First-principles data

Al6N4PAs (space group P3m1, #156) by HSE06 hybrid DFT => computed band gap 0.00 eV